TASK gives oxygen-vacancy–nitrogen complex near the interface of an amorphous Al2O3 film on amorphous InGa3Zn2O8 (in the amorphous InGa3Zn2O8, 2.6 Å away from interface 1) (remark: one site in one model; shallow levels aren't counted; includes a wider rearrangement of the stack) a preferred charge state for a Fermi level at the valence band top of amorphous InGa3Zn2O8 of 2 e and a q at E_F = E_CBM of amorphous InGa3Zn2O8 of -1 e.